First-principles data

[PBE] hexagonal ordered W0.5Mo0.5N (No. 194) (remark: doubtful: the average over energy may be far from the value at the Fermi level itself, and can even change the other way): DOS near E_F (about ±0.4 eV) = 0.387 states/eV per atom
[PBEsol] orthorhombic Bi1 Cu2 S4 Sb1 (No. 31), substitutional magnesium on the antimony site, sublattice concentration 1/4: computed largest gap near E_F = 0.480 eV, computed energy separation between the highest filled and lowest empty states = 0.000 eV
[PBE] orthorhombic N2 Ta1 W1 (No. 25), +1% in-plane biaxial strain, (010)-oriented (hexagonal parent {11-20}): length of lattice vector a = 2.897 Å, b = 2.922 Å, unit-cell parameter c = 5.091 Å
[PBEsol] GeSiP2 (Cm): DOS near E_F (about ±0.2 eV) = 0.194 states/eV per atom, ⟨v_F⟩ = 13.10 10⁵ m/s, modulus of rigidity (Hill average) = 64.44 GPa, modulus of elasticity (Hill average) = 158.5 GPa
[r²SCAN] BaMg2Tl (Fm-3m), Hg substituting for Tl, 1 in 8: DOS near E_F (about ±0.4 eV) = 0.372 states/eV per atom
[r²SCAN] hexagonal Au1 Ge1 Y1 (No. 186), (11-20) surface, thickness t = 6.7 Å (remark: doubtful: it includes the strain energy of another functional's geometry): E_surf = 1.4 J m⁻²
[r²SCAN+D3(BJ)] gamma-indium monoselenide (No. 160): computed largest gap near E_F = 0.827 eV, computed energy separation between the highest filled and lowest empty states = 0.827 eV; vs expt.: band gap 1.26 eV (γ, single crystal, 300 K, direct)
[HSE06@PBE] Ge2N2O (Cmc21): computed VBM–CBM gap = 3.8 eV
[PBEsol] Ga1 S1 Sb3 Se3 Te2, nanosheet: E_mix (reference: Sb3GaSe4Te2 and Sb3GaS4Te2 sheets of the same type) = -2.830 meV atom⁻¹
[PBE] 2H-Si0.5Ge0.5, (10-10) surface, slab thickness 10.3 Å, H-passivated: surface formation energy with respect to the bulk and H2 molecules = 0.200 J m⁻²
[LDA] Hf2ZrSe6 (C2/m), sheet, 2 layers: computed VBM–CBM gap = 0.2 eV
[SCAN] cotunnite-type CaH2 (Pnma), (010) surface, 3.5 Å film: computed VBM–CBM gap = 3.8 eV